Calculated properties

- Ir in #225, atomic hydrogen adsorbed on the (111) surface, unreconstructed vicinal (332), close-packed B-type steps (triangular microfacet), terrace width 12.5 Å, one H per 8.1 Å of step length, H at a step site bound to 1 step-edge Ir: RPBE on rescaled PBEsol geometries (remark: not checked against measurements; a single point with large forces left, so relaxing it would change the energy) energy relative to its best terrace site -0.04 eV
- Si in Fd-3m, cleavage through a sheet of P on Si sites in the (111) plane, 7.8 P per nm² or 1 per primitive cell of the plane, neutral cell, cut between atomic planes 2.36 Å apart: r²SCAN traction (at a rigid opening of 0.25 Å) 17.0 GPa, traction (at a rigid opening of 0.33 Å) 17.7 GPa, traction (at a rigid opening of 0.45 Å) 16.3 GPa, traction (at a rigid opening of 0.65 Å) 10.0 GPa, traction (at a rigid opening of 0.9 Å) 6.54 GPa, traction (at a rigid opening of 1.4 Å) 2.30 GPa